Computed values

At the PBEsol (partly with r2SCAN force constants) + T-matrix and Boltzmann transport level, a $\mathrm{Zn_{i}}$ center in Si (neutral, defect concentration 1 × 10²⁰ cm⁻³) (remark: the same calculation in r2SCAN missed its lab check; from a small supercell, whose images affect the defect strongly) shows an average defect scattering rate of 1 THz phonons from the force-constant difference alone of 0.042 ns⁻¹, an average defect scattering rate of 1.5 THz phonons from the force-constant difference alone of 0.22 ns⁻¹, an average defect scattering rate of 2 THz phonons from the force-constant difference alone of 0.83 ns⁻¹, an average defect scattering rate of 3 THz phonons from the force-constant difference alone of 31 ns⁻¹, an average defect scattering rate of 4 THz phonons from the force-constant difference alone of 39 ns⁻¹ and an average defect scattering rate of 6 THz phonons from the force-constant difference alone of 29 ns⁻¹.
According to rev-vdW-DF2, Mo(CH$_3$NCH$_2$)* on Mo(110) has a shortest molybdenum-molybdenum bond from adsorbate to surface of 2.36 angstrom, a shortest adsorbate-to-substrate C–Mo bond distance of 2.36 angstrom, a shortest adsorbate-to-substrate H–Mo bond distance of 2.13 angstrom, a shortest adsorbate-to-substrate N–Mo bond distance of 2.16 angstrom, a longest carbon-hydrogen bond length in the adsorbate of 1.14 angstrom and a r(Mo–N) within the adsorbate of 2.13 angstrom.
According to DFT-r2SCAN, a $\mathrm{O_{Ge}}$ center in Ge (most stable configuration of each charge state) has a lowest of the three principal elastic dipole components, charge -2, Fermi level pinned to the VBM (positive = lattice dilation) of -13.2 eV, a median eigenvalue of P$_{ij}$ for q = -2 and E$_F$ = E$_v$ (positive = lattice expansion) of 0.4 eV and a maximum principal elastic dipole, charge -2, E$_F$ − E$_{VBM}$ = 0 (positive for expansion) of 2.3 eV.
At the r2SCAN on HSE06 geometries level, $\mathrm{F_{i}}$–$\mathrm{V_{Si}}$ in 4H-SiC (4H polytype, charge 0, spin 3/2, on the hexagonal site of Si, about Cs symmetry, nucleus: C with 4 Si at 1.88 to 1.89 Å, 2.87 Å from the atom with the most spin, mean of 2 alike) (remark: a state with opposed spins is lower; not HSE06's ground state) shows a N↑ − N↓ in the atom's Voronoi cell of 0.038 electrons.
At the rev-vdW-DF2//r2SCAN+rVV10 level, the reaction HfCl4 → HfCl3* + Cl* at a full inhibitor layer of butanethiol (bound by BuSH → C4H9S* + ½ H2; 6.1 per nm²) on bare copper(111) (1.48 nm² periodic slab model) (remark: not checked against measurements; a product has no bond to the surface, and might desorb; includes a rearrangement of the surface; the inhibitors move aside, over an unknown barrier) shows an energy change of reaction from isolated reactants to adsorbed products of 0.25 eV.
At the B3LYP-D4/C-PCM with no outer waters level, the water-solvated [GaF$_2$(OH)(H$_2$O)$_3$] complex (six-coordinate octahedral, total spin 0) shows an O-H bond distance (most positive H) of 0.972 angstrom, a zero-point energy (ZPE) of 237.9 kJ/mol and a coordination number of Ga of 6.
At the RPBE ΔSCF on r2SCAN+rVV10 geometries level, a C atom (bonded to 3 H and N; one of 8 alike) of gaseous tetrakis(dimethylamido)tin (Sn(NMe2)4) (isolated gas-phase molecule) shows an E$_B$(C 1s) (E$_{vac}$ = 0, calibrated to one experimental line) of 290.89 eV and a C 1s chemical shift referenced to the carbon atom bonded to 4 H in the free CH$_4$ molecule of 0.05 eV.
At the RPA+rSE@PBEsol//r2SCAN+rVV10 level, acetic acid adsorbed on bare monoclinic HfO2(001) (molecular adsorption, coverage 0.95 nm⁻²) (remark: not checked against measurements; the surface is metastable, as it has a lower form; at best metastable, as a reacted form is lower in r2SCAN+rVV10; a bond of the surface opens) shows an electronic adsorption energy ΔE$_{ads}$, exothermic negative of -2.80 eV.
According to DFT-PBEsol, Si randomly substituted for Cr in Cr$_3$Si (chromium silicide) (space group Pm$\bar{3}$n) (c = 6.2/100 per lattice site, or 8% relative to Cr sites only) has a volumetric mass density of 6.61 g/cm3 and a ΔV/V$_0$ vs. the defect-free crystal with equal site count (uncertainty ≥ 0.5 percentage points) of 0.9 %.
According to PBEsol on r2SCAN+rVV10 geometries, a free-standing (110) film of 6 cation layers cut from tetragonal (P42/nmc) ZrO2 (indexed on a 3.6 × 3.6 × 5.2 Å cell, with 2 × (O replaced by NH) on each face per 26 Å² cell) (remark: not checked against measurements) has an E(parent bulk) − E(monoclinic P21/c bulk) of 78.7 meV per cation.
At the PBEsol (partly with r2SCAN force constants) + T-matrix and Boltzmann transport level, a $\mathrm{Sn_{B}}$ center in cubic BAs (q = +1, no scattering by free electrons or holes) (remark: the same calculation in r2SCAN missed its lab check on dopants that give free carriers; from a small supercell, whose images affect the defect strongly) shows a 300 K lattice thermal conductivity at a defect density of 1E17 cm-3 of 1230 W/m-K, a lattice thermal conductivity at room temperature for a defect concentration of 1 × 10¹⁸ cm⁻³ of 1070 W/m-K, a lattice heat conductivity for 1 × 10¹⁹ defects per cubic centimeter at room temperature of 525 W/m-K, a κ$_{latt}$(300 K) at a defect concentration of 1×10²⁰ cm⁻³ of 142 W/m-K and a lattice thermal conductivity κ$_L$ (300 K, 1e21 defects/cm³) of 42.5 W/m-K.
At the r2SCAN+rVV10 level, Ag_6 adsorbed on a 2D h-BN monolayer (most stable cluster geometry obtained, surface reaction not included) (remark: this method missed its lab check) shows a cluster binding energy per atom vs. separated adatoms on the surface (positive = bound) of 1.47 eV, an E$_f$/atom, referenced to the bulk metal of 1.41 eV, a binding energy per atom relative to free atoms (positive = bound) of 1.76 eV, a binding energy relative to separate adsorbed clusters of 4 and 2 atoms (positive if bound) of 2.26 eV and a binding energy relative to separate adsorbed clusters of 3 and 3 atoms (positive if bound) of 3.22 eV.
According to DFT-HSE06, Mo-substitutional Ir in freestanding ML 2H-MoTe$_2$ (remark: such sites, shapes and spins missed their lab check) has a M$_{tot}$ (spin only, q = +2) of 1 μB, a nearest-neighbor Ir–Te distance in charge state +2 of 2.60 angstrom, a Bader charge of Ir for the defect in charge state +2 of -0.59 e, a M$_{tot}$ (spin only, q = +1) of 0.0 μB, a nearest-neighbor Ir–Te distance in charge state +1 of 2.58 angstrom and a Bader charge of Ir for the defect in charge state +1 of -0.59 e.
At the HSE06-D3(BJ)//r2SCAN+rVV10 level, the reaction O-H* + Ta(NMe2)5 → O-Ta(NMe2)4* + HNMe2 (Ta(NMe2)5 = pentakis(dimethylamido)tantalum) at a full inhibitor layer of (dimethylamino)trimethylsilane (bound by SiMe3(NMe2) + H* → SiC3H9* + C2H7N; 0.7 per nm²) on methylated amorphous SiO2 (a model of SiOCH), with 2.8 Si-CH3 and 1.4 OH per nm² (1.45 nm² cell) (remark: not checked against measurements; one patch of a glass that a learned potential made; the slab may have a lower form) shows a ΔE‡ relative to the separated reactants of 0.11 eV, an activation barrier relative to the adsorbed state of 1.01 eV, a ΔE$_{TS}$ = E$_{TS}$(with inhibitor) − E$_{TS}$(without inhibitor), best site on each surface of 1.08 eV, an energy change of reaction from isolated reactants to adsorbed products of -1.07 eV and a ΔE, separated reactants → separated products of -0.73 eV.
According to a collision-limit estimate on CCSD(T)//PBE0-D3(BJ), the gas-phase reaction CI2 → CI + I (remark: not checked against measurements) has an upper limit of log10 k∞ (k∞ in s⁻¹) at 200 °C of -5.8, an upper limit of log10 k∞ (k∞ in s⁻¹) at 300 °C of -2.1 and an upper limit of log10 k∞ (k∞ in s⁻¹) at 400 °C of 0.6.
According to detailed balance with unit sticking on optB88-vdW//rev-vdW-DF2, AlHCl$_2$* on W(110) (remark: the same calculation in rev-vdW-DF2 missed its lab check on binding energies) has a log10 of the thermal desorption rate constant k$_{des}$ in s⁻¹ at 200 °C of -12.9, a log10 of the thermal desorption rate constant k$_{des}$ in s⁻¹ at 300 °C of -7.8 and a log10 of the thermal desorption rate constant k$_{des}$ in s⁻¹ at 400 °C of -4.2.